MACE-MPA-0 (machine-learned potential) run on AgInSe2O8 (space group C2/m, no. 12) (remark: without LO-TO splitting) finished: highest zone-center phonon = 825 cm-1
PET-MAD-S 1.6 (machine-learned potential) run on Ga3B2NP4 (space group R3m, no. 160) (remark: without LO-TO splitting) finished: highest zone-center phonon = 723 cm-1
WC run on NiIn2 (space group Fm-3m), +2% biaxial strain in the (001) plane, other dimensions held (remark: without LO-TO splitting) finished: highest zone-center phonon = 159 cm-1
GGA-PBEsol run on ReAlSn (space group I4mm, no. 107) (remark: without LO-TO splitting) finished: highest zone-center phonon = 357 cm-1
HSE run on LiCo2GaS4 (space group I-42m) (remark: without LO-TO splitting) finished: highest zone-center phonon = 386 cm-1
GGA-PBEsol run on Ta2Mo (space group P-3m1) (remark: without LO-TO splitting) finished: highest zone-center phonon = 216 cm-1
HSEsol run on Na3MnH6 (space group R-3, no. 148), -3.6% biaxial strain in the (11-20) plane (remark: without LO-TO splitting) finished: highest zone-center phonon = 1850 cm-1
GAM run on ordered CdSnAs0.5Sb1.5 (space group C2, no. 5), +3% uniaxial strain along [100], other dimensions held (remark: without LO-TO splitting) finished: highest zone-center phonon = 167 cm-1